Calculated properties

Task: estimate the optB88-vdW result for lanthanum at the hafnium position (La_Hf) in HfCl2Br2 (space group P2/c) (substitution level 1/6).
Answer: total spin moment per cell 1 μ_B and largest atomic spin magnetic moment 0.432 μ_B

Q: What does HISS give for cobalt at the chromium position (Co_Cr) (next to 1 Cr, 1 Se and 5 Te) in Cr5Te6Se2 (space group C2/m) (substitution level 1/10)?
A: The total spin moment per cell is 25.81 μ_B and the largest atomic spin magnetic moment is 3.519 μ_B.